Simulation summary

[r²SCAN] O4Rb4Ru (No. 12): E_form = -1.36 eV atom⁻¹
[r2SCAN+rVV10] KO6TeV (No. 143): E_form = -1.85 eV atom⁻¹
[r2SCAN+U] BaMo(BO3)2 (P-1): E_form = -2.69 eV atom⁻¹
[PBE] AuCuTb2Zn2 (No. 26): E_form = -0.51 eV atom⁻¹
[r2SCAN+U+rVV10] AsCl5Mn4 (No. 12): E_form = -1.22 eV atom⁻¹
[r2SCAN+rVV10] AcAsSrTe (No. 129): E_form = -1.88 eV atom⁻¹
[r²SCAN] AgRb2Sb (No. 63): E_form = -0.49 eV atom⁻¹
[r2SCAN+U] CsFeMo2O8 (No. 164): E_form = -1.91 eV atom⁻¹
[r²SCAN] Co5Fe3Ti4 (No. 187): E_form = -0.22 eV atom⁻¹
[HSE06+D3] BaHfSe3 (No. 194): E_form = -1.87 eV atom⁻¹
[r²SCAN] BeF4LiRb (No. 143): E_form = -3.28 eV atom⁻¹
[r²SCAN] DyPt2Al (P63/mmc): E_form = -1.29 eV atom⁻¹